Ti4C2O [#12]
functional: r2SCAN+D3(BJ)
electronic density of states near the Fermi level (within about 0.2 eV): 0.381 states/eV per atom

RuRh [P-3m1], (10-10) surface, 9.3 Å film
functional: HSE06
electronic density of states near the Fermi level (within about 0.2 eV): 0.861 states/eV per atom

Ti6In2N [#225], (111)-oriented surface, slab thickness = 4.8 Å
functional: r2SCAN
electronic density of states near the Fermi level (within about 0.2 eV): 1.815 states/eV per atom

CoCuInBi [#26], (010)-oriented surface, slab thickness = 5.5 Å
functional: r2SCAN
electronic density of states near the Fermi level (within about 0.2 eV): 0.509 states/eV per atom
maximum site-projected spin moment: 1.298 Bohr magnetons

Rb3NiO2 [#136], (100)-oriented surface, slab thickness = 12.5 Å
functional: PBEsol
electronic density of states near the Fermi level (within about 0.2 eV): 0.993 states/eV per atom
spin polarization around the Fermi energy: -92.78 %
maximum site-projected spin moment: 0.831 Bohr magnetons

WC-type ruthenium monoboride, (11-20)-oriented surface, slab thickness = 5.7 Å
functional: r2SCAN
electronic density of states near the Fermi level (within about 0.2 eV): 0.532 states/eV per atom

CoNi2Cu5 [#160]
functional: r2SCAN+rVV10
electronic density of states near the Fermi level (within about 0.2 eV): 0.568 states/eV per atom
spin polarization around the Fermi energy: -43.40 %
maximum site-projected spin moment: 1.986 Bohr magnetons

Ta2NbO6 [P42/mnm], (001) surface, 13.0 Å film
functional: r2SCAN+D3(BJ)
electronic density of states near the Fermi level (within about 0.2 eV): 0.485 states/eV per atom

PdAg4Sn [#12], (010)-oriented surface, slab thickness = 8.5 Å
functional: HSE12s
electronic density of states near the Fermi level (within about 0.2 eV): 0.247 states/eV per atom

Sc5Sb4Se [#71]
functional: PBEsol
electronic density of states near the Fermi level (within about 0.2 eV): 0.271 states/eV per atom
GH: 42.13 GPa
VRH Young's modulus: 106.4 GPa
Poisson's ratio from the Hill-averaged bulk and shear moduli: 0.263
vL (polycrystal): 4.839 km s⁻¹
isotropic aggregate VS: 2.745 km s⁻¹

MoRu3Al2 [#123], (110)-oriented surface, slab thickness = 8.4 Å
functional: LDA
electronic density of states near the Fermi level (within about 0.2 eV): 0.694 states/eV per atom

PtAu3In2 [C2/m], (100) surface, 12.7 Å film
functional: r2SCAN
electronic density of states near the Fermi level (within about 0.2 eV): 0.263 states/eV per atom

RhAl3 [#194], (0001)-oriented surface, slab thickness = 7.7 Å
functional: PBEsol
electronic density of states near the Fermi level (within about 0.2 eV): 0.611 states/eV per atom

MgSn2Sb2 [#36], (100)-oriented surface, slab thickness = 7.1 Å
functional: PBEsol
electronic density of states near the Fermi level (within about 0.2 eV): 0.314 states/eV per atom

GdPdAl, thin (10-10)-oriented layer, about 12 Å thick, with yttrium in place of the outermost gadolinium
functional: HSE06
electronic density of states near the Fermi level (within about 0.2 eV): 0.536 states/eV per atom
spin polarization around the Fermi energy: 14.16 %
maximum site-projected spin moment: 7.138 Bohr magnetons

MoCr3Rh4 [I4/mmm]
functional: WC
remark: not the ground state
electronic density of states near the Fermi level (within about 0.2 eV): 0.822 states/eV per atom
spin polarization around the Fermi energy: 4.77 %
maximum site-projected spin moment: 0.800 Bohr magnetons

Zn2In3, thin (100)-oriented layer, about 11 Å thick, with aluminum in place of the outermost indium
functional: PBEsol
remark: doubtful
electronic density of states near the Fermi level (within about 0.2 eV): 0.489 states/eV per atom

TiRu2Pt2Al3 [#99], (110)-oriented surface, slab thickness = 10.9 Å
functional: HSE06
electronic density of states near the Fermi level (within about 0.2 eV): 0.323 states/eV per atom

HgBi2 [#164], (10-10)-oriented surface, slab thickness = 15.6 Å
functional: r2SCAN+D3(BJ)+SOC
electronic density of states near the Fermi level (within about 0.2 eV): 0.417 states/eV per atom

Ta2Mo [#129], (100)-oriented surface, slab thickness = 8.0 Å
functional: PBEsol
electronic density of states near the Fermi level (within about 0.2 eV): 1.036 states/eV per atom

Mg3Y3PdCu2 [P-62m], (10-10) surface, 12.8 Å film
functional: r2SCAN
electronic density of states near the Fermi level (within about 0.2 eV): 0.892 states/eV per atom

V8Ru [#139], (101)-oriented surface, slab thickness = 8.4 Å
functional: HSE06
electronic density of states near the Fermi level (within about 0.2 eV): 0.818 states/eV per atom

MoIr, (110) film, about 10 Å thick ({100} on the underlying cubic axes), with Co for the outermost Ir
functional: r2SCAN
electronic density of states near the Fermi level (within about 0.2 eV): 0.759 states/eV per atom
spin polarization around the Fermi energy: -20.75 %

NiAgCu2 [I4/mmm], (100) surface, 9.3 Å film
functional: HSE06
electronic density of states near the Fermi level (within about 0.2 eV): 0.265 states/eV per atom